Computed values

Task: estimate the PBEsol result for In3GaP2As2 [Cm] (+1.5% biaxial strain in the (001) plane).
Answer: distance from P to its farthest first-shell neighbor 2.576 Å and out-of-plane strain normal to (001) -1.310 %